We ran r²SCAN on r²SCAN+rVV10 geometries on an O atom (bonded to C, and to Zr of the surface) of intact adsorbed benzaldehyde on hydroxylated monoclinic ZrO2(-111), with 4.5 bridging OH per nm² (coverage 0.75 per nm²) (remark: a bond of the surface opens) and found that its ground-state partial charge on O from Bader analysis is -1.26 e, its q_Bader(O) with the core hole (hole charge included) is -0.73 e and its Bader electrons gained by the adsorbate upon core-hole creation (overestimates the charge transfer) is 0.30.